Computed values

Crystal; Symmetry; Case; Functional; a [Å]; Unit-cell edge length c [Å]; Density [g/cc]; Mean nearest-neighbor separation [Å]; Minimum distance from Zr to its nearest neighbors [Å]; d_max from Zr to its first coordination shell [Å]
ZrNi₄As₂; #136; (001)-plane biaxial strain: -1%; GGA-PBEsol; 6.922; 3.756; 8.781; 2.385; 2.771; 3.112